First-principles data

According to r2SCAN+rVV10, a surface O atom (bonded to In, and to Si of the adsorbate; 0.6 Å above the adsorbate-free surface's top heavy atom) beside the adsorbed product of the step O-H* + SiH2(NEt2)2 → O-SiH2(NEt2)* + HNEt2 on hydroxylated (111)-oriented slab of bixbyite In2O3 with 3.4 bridged OH groups per nm² (coverage 0.56 per nm²) (remark: the product may have lower forms) has a d_O-In of 2.11 Å and an O–Si bond length to the adsorbate of 1.59 Å.